Calculated properties

Calculations on Ba₂Ca₃Mg₂ (space group Cmmm, #65) with r²SCAN yield a plasma frequency of 2.45 eV, a rms Fermi velocity of 3.07 ×10⁵ m/s, a resistivity times mean free path of 29.4 ×10⁻¹⁶ Ω m², a lowest plasma frequency of 0.93 eV, a highest plasma frequency of 3.03 eV and a resistivity times mean free path along best axis of 20.3 ×10⁻¹⁶ Ω m².
Calculations on Ca₂Ir₂Sn₂B (space group C2/m, #12) with r²SCAN yield a field gradient Vzz (Ir) of 5.74 ×10²¹ V/m² and a field gradient's asymmetry (Ir) of 0.22.
With r²SCAN+rVV10, we obtain for GeS (space group P63mc) a vibrational free energy (200 K) of 9 meV/atom.
With r²SCAN+rVV10 with HSE06 band edges, we obtain for P2₁/m Bi₂In₄S₉(101) on top of Cmcm Ta₃N₅(001) (remark: this method missed its lab check) a conduction offset (film less substrate) of -0.56 eV.
Calculations on Ca₅In₂N₄ (space group Cmce, #64) with r²SCAN yield an energy above hull of 8 meV/atom, a cohesive energy of 3.96 eV/atom, a states at Fermi level of 0.17 per eV per atom and an unenhanced Sommerfeld coefficient of 4.5 mJ/(mol K²).
Calculations on Ti6MoPd (space group I4/mmm) with r²SCAN yield a Curie Weiss temperature of 39 K.
With r²SCAN + SOC, we obtain for GdSiO (space group R3̄m, #166) an orbital moments (spins along [0.50 1 0.60], Gd) of 0.023 μB and an orbital moments (spins along a, Gd) of 0.019 μB.
With r²SCAN with HSE06 band edges, we obtain for Nb incorporated on the Hf sublattice in Y₂Hf₂O₅Se₂ (space group I4/mmm, #139) (remark: further charges may be stable) an emission width at 300 K (hole capture at charge 0) of 0.65 eV.
With HSE06 + SOC, we obtain for Cd₃Zn₂TeSe₄ (space group Imm2, #44) a undoped carriers of each sign (600 K) of 1.2e+14 per cm³.
Calculations on ZnMoN₂ (space group P6₃/mmc, #194) with HSE06 + SOC yield a undoped Seebeck coefficient (a, 600 K) of -92 μV/K.
Calculations on CaAuAl (space group P-62m) with r²SCAN yield a field gradient's asymmetry (Al) of 0.19.
With r²SCAN, we obtain for the 197Au Mössbauer spectrum of BaCu₅AuP₂ (space group P4/mmm, #123) a quadrupole splitting (Au) of 0.51 mm/s, a field gradient Vzz (Au) of 4.78 ×10²¹ V/m² and a field gradient's asymmetry (Au) of 0.00.
Calculations on Mg₃Mn₄O₇ (space group Immm, #71) with r²SCAN yield a Neel temperature of 177 K, a mean field temperature of 286 K, a Curie Weiss temperature of -521 K, a magnon bandwidth of 41 meV, a fastest magnon speed of 16 km/s and a slowest magnon speed of 5.4 km/s.
Calculations on Cs3BiF7 (space group Cm) with r²SCAN shifted to the HSE06 gap yield a computed onset above band gap of 0.10 eV, an onset of direct absorption at 10 per μm of 1.49 eV and an efficiency of an ideal solar cell 0.5 μm thick by direct absorption of 3.6 %.
With r²SCAN, we obtain for Mg₂IrIn (space group P6₃/mmc, #194) a field gradient Vzz (Ir) of 7.05 ×10²¹ V/m² and a field gradient's asymmetry (Ir) of 0.00.
Calculations on Y4AuC2Sb (space group P-6m2) with r²SCAN yield a field gradient Vzz (Au) of 30.4 ×10²¹ V/m², a field gradient's asymmetry (Au) of 0.00, a quadrupole coupling size (Au) of 402 MHz and a highest NQR line (Au) of 201 MHz.